{"compound": "argutite (germanium(IV) oxide)", "system": "nitrogen substituting for oxygen adjacent to fluorine substituting for oxygen (N_O–F_O), charge +1, spin 1/2, about C2v symmetry, nucleus: Ge with 4 O at 1.81 to 1.89 Å, 1 N at 1.89 Å and 1 F at 2.07 Å, 1.89 Å from the atom with the most spin, mean of 2 alike", "method": "HSE06", "⁷³Ge quadrupolar coupling constant [MHz]": 44.6, "nuclear quadrupole coupling asymmetry η": 0.61, "integrated spin magnetization in the atom's Voronoi volume [electrons]": -0.008, "s-orbital spin population in the atom's PAW sphere [electrons]": -0.007, "spin-up minus spin-down p occupation in the atom's PAW sphere [electrons]": -0.010, "d-projected spin magnetization within the atom's PAW sphere [electrons]": 0.002}
{"compound": "4H-carborundum", "system": "magnesium substituting for silicon adjacent to boron substituting for carbon (Mg_Si–B_C), quasi-cubic (k) C and Si sites, total magnetic moment 2 μ_B for q = +1 and 1 μ_B for q = 0, metastable configuration for q = 0", "method": "HSE06", "remark": "one charge is never the lowest (negative U); such energies were too low in their lab check", "vertical transition energy for radiative electron capture, initial charge state +1 [eV]": 0.45, "vertical defect-to-conduction-band transition energy, initial charge 0 [eV]": 1.17, "Eem for hole capture at q = 0 (vertical, if radiative) [eV]": 1.97, "vertical valence-band-to-defect transition energy, initial charge +1 [eV]": 2.69}
{"compound": "short-circuited Mo(110)/wurtzite Al0.67Sc0.33N(0001)/Mo(110) capacitor", "system": "8 cation planes thick, ordered alloy with zigzag chains of the rarer cation, bcc Mo strained to fit the film, abrupt single-domain model, polarized from bottom to top, with one N vacancy in the outermost layer at the top interface, one per 83 Å², neutral cell, planes counted from the interface that the polarization points away from", "method": "r2SCAN+rVV10", "remark": "not checked against measurements", "plane-resolved DOS at E = EF in cation plane no. 1 [per eV per cation]": 0.043, "plane-resolved DOS at E = EF in cation plane no. 2 [per eV per cation]": 0.0049, "plane-resolved DOS at E = EF in cation plane no. 3 [per eV per cation]": 0.00065, "plane-resolved DOS at E = EF in cation plane no. 4 [per eV per cation]": 0.00013, "plane-resolved DOS at E = EF in cation plane no. 5 [per eV per cation]": 0.00047, "plane-resolved DOS at E = EF in cation plane no. 6 [per eV per cation]": 0.0019}
{"compound": "Si vacancy with added 2 H near the interface of HfO2/SiO2 on Si0.75Ge0.25(001) strained to Si", "system": "3.1 Å into Si0.75Ge0.25 from interface 1 (top (001) face of Si0.75Ge0.25, in contact with SiO2)", "method": "HISS", "remark": "one site in one model; the defect moves or rebonds away from this site; not checked against measurements", "−ΔE for the capture of 2 free H atoms, with q = -2 before and after capture [eV]": 5.61, "binding energy relative to 2 free H atoms (positive if bound), Fermi level at the CBM of Si0.75Ge0.25 [eV]": 5.95}
{"compound": "Ta substituting for Co at the coincidence interface of Si-terminated CoSi2(111) with Ta-terminated WC-type TaN(0001)", "system": "substituting on the most open Co site, one solute atom per 0.86 nm², matched at 7:12 surface cells, rotated by 10.9°, TaN strained by -2.2% and -2.2%", "method": "r²SCAN", "remark": "not checked against measurements; an idealized interface, with no sites tried inside the TaN", "segregation energy from its most stable form, off the lattice sites beside an empty Co site, in bulk CoSi2 (negative if bound) [eV]": -1.40}
{"compound": "bare (0001)-oriented α-Al2O3 substrate", "system": "ordered monolayer of the thiol C18H38S (R-SH → RS* + H*, R = octadecyl, H* on a surface anion), packing density 2.56 molecules/nm², 1 per supercell", "method": "optB88-vdW on rev-vdW-DF2 geometries", "remark": "this kind of calculation missed its lab check; such changes were mostly too negative", "WF shift vs. uncoated substrate (flat-band vacuum-level step) [eV]": 0.83}
{"compound": "zinc-blende GaP", "space_group": "F-43m", "system": "Ge on P's site, charge 0, spin 1/2, about C1 symmetry, nucleus: P with 4 Ga at 2.35 to 2.37 Å, 3.83 Å from the atom with the most spin", "method": "HSE06", "remark": "sensitive to the k-mesh; the isotropic part lacks core polarization", "isotropic hfcc a(³¹P) [MHz]": 16.5, "³¹P anisotropic hyperfine coupling constant b (A∥ = a + 2b) [MHz]": 11.9}
{"compound": "a single Sb adatom on Pd(100)", "method": "transition-state theory on r2SCAN+rVV10 with PBEsol's prefactor", "remark": "this method missed its lab check on barriers; the slab's magnetism may be an artefact", "surface-diffusion hop rate per path, lowest-barrier direction, 25 °C [s⁻¹]": 5.2e-09, "surface-diffusion hop rate per path, lowest-barrier direction, 100 °C [s⁻¹]": 7.8e-05, "surface-diffusion hop rate per path, lowest-barrier direction, 250 °C [s⁻¹]": 4.5, "surface-diffusion hop rate per path, lowest-barrier direction, 400 °C [s⁻¹]": 2000}
{"compound": "additional F atom in a-Ta75Si25", "system": "single cell, lowest-energy site, Ta neighbors at 2.18, 2.18, 2.23 and 2.25 Å, no ZPE", "method": "r²SCAN", "remark": "not checked against measurements; a learned potential made the glass", "solution energy E_sol at the lowest-energy site (per atom, referenced to F2 gas) [eV]": -2.43}
{"compound": "aqueous cleavage of the Hf-O bond of HfF3-OSi(OH)3 (a cluster model of a silicate of Hf) by water", "system": "neat H₂O, hydrolytic route, 3 added explicit H₂O", "method": "PBE0-D3(BJ)/SMD//B3LYP-D4", "remark": "this method missed its lab check; the change with temperature is unreliable; the metal has fewer neighbors than in many solids, so may react far more easily than its film; the metal may hold too few waters; ωB97M-V's barriers on metals are below measured ones; forms with a further bridge, which can be much lower, were left out", "log10 of the pseudo-first-order Eyring rate constant per bond in s⁻¹ at 80 °C in pure water": 3.3, "log10 of the pseudo-first-order Eyring rate constant per bond in s⁻¹ at 160 °C in pure water": 5.0}
{"compound": "β-Si3N4(0001) functionalized with NH2 at 6.0/nm² and NH at 6.0/nm²", "system": "band of the scissor of NH2 bonded to Hf and Si (one mode per cell) at the reacting site after the step N-Hf(NH2)(NEtMe)2* + NH3 → N-Hf(NH2)2(NEtMe)* + HNEtMe (earlier: Hf(NEtMe)4 binds at N-H and loses NEtMe as HNEtMe, then NH3 replaces the grafted group's NEtMe with NH2, releasing HNEtMe), lateral cell size 1.5 nm²", "method": "rev-vdW-DF2", "remark": "such values missed their lab check in r2SCAN+rVV10; the product may have lower forms", "harmonic vibrational frequency [cm⁻¹]": 1536}
{"compound": "low quartz (silicon(IV) oxide)", "system": "vacancy on the oxygen sublattice adjacent to fluorine substituting for oxygen (V_O–F_O), N↑ − N↓ equivalent to 1 μB at q = 0 and 0 μB at q = -1, higher-lying local minimum at q = 0", "method": "HISS", "remark": "it has rearranged away from the named sites; one vibration describes it poorly; such barriers missed their lab check, and real ones can be far lower", "Eb,n (classical, CC diagram, q = 0 before capture) [eV]": 0.03, "Marcus barrier for electron capture in charge state 0 [eV]": 0.05, "Marcus hole-capture barrier, q = -1 [eV]": 0.31}
{"compound": "Y_Zr substitutional defect in amorphous Zr41Si11N48", "system": "averaged over the different sites", "method": "PBEsol on r2SCAN geometries", "remark": "not checked against measurements; a learned potential made the glass; some hops don't start from their lowest state; sites were chosen for an easy hop of the host's atom", "vacancy exchange barrier with a neighboring Zr vacancy [eV]": 1.45}
{"compound": "gaseous dmae", "system": "name: 2-dimethylaminoethoxyl radical", "method": "binary-encounter-Bethe (BEB) theory on Hartree-Fock orbitals with an ωB97M-V threshold", "remark": "not checked against measurements", "rate coefficient for ionization by electron impact (Maxwell–Boltzmann distribution, k_BT_e = 2 eV) [m³/s]": 3.3e-16, "rate coefficient for ionization by electron impact (Maxwell–Boltzmann distribution, k_BT_e = 3 eV) [m³/s]": 2.4e-15}
{"compound": "a free-standing (001) film of 6 cation layers cut from monoclinic (P21/c) Hf0.5Zr0.5O2", "system": "Hf and Zr in alternate planes, 2×1 cell, bare, doped with 1 Ba for Hf and 1 O vacancy per 53 Å² cell, dopants in the middle layers", "method": "r2SCAN+rVV10", "remark": "not checked against measurements", "mean Δ bond vector, doped vs undoped, cation layer 1 from the face with the higher undoped vacuum level [Å]": 0.29, "mean Δ bond vector, doped vs undoped, cation layer 2 from the face with the higher undoped vacuum level [Å]": 0.54, "mean Δ bond vector, doped vs undoped, cation layer 3 from the face with the higher undoped vacuum level [Å]": 0.78, "mean Δ bond vector, doped vs undoped, cation layer 4 from the face with the higher undoped vacuum level [Å]": 0.27, "mean Δ bond vector, doped vs undoped, cation layer 5 from the face with the higher undoped vacuum level [Å]": 0.09, "mean Δ bond vector, doped vs undoped, cation layer 6 from the face with the higher undoped vacuum level [Å]": 0.06}
{"compound": "Zn_Hf point defect close to the interface of amorphous HfO2 on amorphous InGa3Zn2O8", "system": "interface 2, depth 2.5 Å into a-HfO2, 6 oxygen neighbors", "method": "HSE06", "remark": "one site in one model; a metastable level; not converged with the cell's size; this method missed its lab check; includes rebonding", "vertical CTL (-1 → -2) referenced to the VBM of a-InGa3Zn2O8 [eV]": 2.97, "E_relax after vertical transition (-1 → -2) [eV]": 1.82, "ΔQ = (Σ mi ΔR_i²)^½ between charge states -1 and -2 [amu^½ Å]": 9.3}